C$_{2}$Re$_{3}$Tc in Pmc2$_{1}$ (rich: C) was studied in r2SCAN meta-GGA, where its γ (most stable face and termination, C-rich limit) equals 3.63 J m-2.
Within r2SCAN meta-GGA, Re7CN2 in Amm2 is found to have a γ (most stable face and termination, C-rich limit) of 1.22 J m-2 and an electron work function for the energetically most favorable surface orientation and termination in the carbon-rich limit of 6.19 eV.
Within r2SCAN meta-GGA, B$_{2}$C$_{3}$Hf$_{2}$Ta$_{2}$ in P$\bar{6}$m2 (rich: C) is found to have a γ (most stable face and termination, C-rich limit) of 3.22 J m-2 and an electron work function for the energetically most favorable surface orientation and termination in the carbon-rich limit of 6.14 eV.
Within r2SCAN meta-GGA, HfZr4C4 in I4/m is found to have a γ (most stable face and termination, C-rich limit) of 1.73 J m-2 and an electron work function for the energetically most favorable surface orientation and termination in the carbon-rich limit of 3.48 eV.
Within DFT (PBEsol), B$_{2}$C$_{2}$HfTa$_{2}$ in P$\bar{6}$m2 (rich: C) is found to have a γ (most stable face and termination, C-rich limit) of 3.38 J m-2 and an electron work function for the energetically most favorable surface orientation and termination in the carbon-rich limit of 6.30 eV.
Within DFT (PBEsol), C$_{2}$PtTi$_{3}$ in P6$_{3}$/mmc (rich: C) is found to have a γ (most stable face and termination, C-rich limit) of 1.75 J m-2 and an electron work function for the energetically most favorable surface orientation and termination in the carbon-rich limit of 4.44 eV.
B$_{4}$C$_{5}$Ta$_{6}$ in C2/m (rich: C) was studied in r2SCAN meta-GGA, where its γ (most stable face and termination, C-rich limit) equals 1.36 J m-2 and its electron work function for the energetically most favorable surface orientation and termination in the carbon-rich limit equals 6.41 eV.
Within r2SCAN meta-GGA, Ti9C8As2 in P-3m1 (rich: C) is found to have a γ (most stable face and termination, C-rich limit) of 0.03 J m-2 and an electron work function for the energetically most favorable surface orientation and termination in the carbon-rich limit of 5.56 eV.
Within r2SCAN meta-GGA, Hf12C8As3 in P63/mcm (rich: C) is found to have a γ (most stable face and termination, C-rich limit) of 1.80 J m-2 and an electron work function for the energetically most favorable surface orientation and termination in the carbon-rich limit of 5.21 eV.